Calculated properties

1. tetragonal PaCl4 (protactinium tetrachloride) (I41/amd, #141), (001) surface plane, t_film = 9.4 Å: r²SCAN (remark: doubtful: it includes the strain energy of another functional's geometry) γ_surf 0.2 J/m2
2. tetragonal Fe2Co3Pt5(110) slab (P4/mmm, #123), t_film = 5.7 Å: r²SCAN γ_surf 2.2 J/m2